Calculations on TiAsTe (Immm) with r2SCAN+rVV10 yield a resistivity times mean free path of 89.3 10⁻¹⁶ Ω m², a resistivity times mean free path, along the best axis of 64.5 10⁻¹⁶ Ω m², a resistivity times mean free path, along the worst axis of 141.1 10⁻¹⁶ Ω m² and a spin polarisation of the current, negative for the minority spin of 0.00 %.
Calculations on PrMn2Si2 (I4/mmm) with r²SCAN yield a resistivity times mean free path of 21.8 10⁻¹⁶ Ω m², a resistivity times mean free path, along the best axis of 16.7 10⁻¹⁶ Ω m², a resistivity times mean free path, along the worst axis of 25.9 10⁻¹⁶ Ω m² and a spin polarisation of the current, negative for the minority spin of 0.00 %.
Calculations on Hg4In5Te (C2/m) with r2SCAN+rVV10 yield a resistivity times mean free path of 13.5 10⁻¹⁶ Ω m², a resistivity times mean free path, along the best axis of 12.2 10⁻¹⁶ Ω m², a resistivity times mean free path, along the worst axis of 16.9 10⁻¹⁶ Ω m² and a spin polarisation of the current, negative for the minority spin of 0.00 %.
Calculations on Hf2Pd3Hg (P4mm) with r²SCAN yield a resistivity times mean free path of 19.3 10⁻¹⁶ Ω m², a resistivity times mean free path, along the best axis of 16.1 10⁻¹⁶ Ω m², a resistivity times mean free path, along the worst axis of 32.7 10⁻¹⁶ Ω m² and a spin polarisation of the current, negative for the minority spin of 0.00 %.
Calculations on La2GaAs (Cmcm) with r²SCAN yield a resistivity times mean free path of 37.6 10⁻¹⁶ Ω m², a resistivity times mean free path, along the best axis of 24.9 10⁻¹⁶ Ω m², a resistivity times mean free path, along the worst axis of 399.1 10⁻¹⁶ Ω m² and a spin polarisation of the current, negative for the minority spin of 0.00 %.
Calculations on Ti4CN3 (I4/mmm) with r²SCAN yield a resistivity times mean free path of 9.3 10⁻¹⁶ Ω m², a resistivity times mean free path, along the best axis of 7.0 10⁻¹⁶ Ω m², a resistivity times mean free path, along the worst axis of 28.6 10⁻¹⁶ Ω m² and a spin polarisation of the current, negative for the minority spin of 0.00 %.
Calculations on Sr3Ni7N4 (Immm) with r²SCAN yield a resistivity times mean free path of 50.9 10⁻¹⁶ Ω m², a resistivity times mean free path, along the best axis of 22.5 10⁻¹⁶ Ω m², a resistivity times mean free path, along the worst axis of 698.9 10⁻¹⁶ Ω m² and a spin polarisation of the current, negative for the minority spin of 0.00 %.
With r²SCAN, we obtain for Ho5S7 (C2/m) a resistivity times mean free path of 63.1 10⁻¹⁶ Ω m², a resistivity times mean free path, along the best axis of 28.1 10⁻¹⁶ Ω m², a resistivity times mean free path, along the worst axis of 290.4 10⁻¹⁶ Ω m² and a spin polarisation of the current, negative for the minority spin of 0.00 %.
Calculations on PtGe2 (platinum digermanide) (Pnnm) with r²SCAN yield a resistivity times mean free path of 17.3 10⁻¹⁶ Ω m², a resistivity times mean free path, along the best axis of 14.2 10⁻¹⁶ Ω m², a resistivity times mean free path, along the worst axis of 19.7 10⁻¹⁶ Ω m² and a spin polarisation of the current, negative for the minority spin of 0.00 %.